Computed values

Bi3O4Cl in P4/mmm, #123
functional: LDA
low-frequency dielectric constant: 32.8

wurtzite GaN in P63mc
functional: PBEsol+D4
softest optical mode frequency at q = 0 (negative if unstable): 136.1 cm-1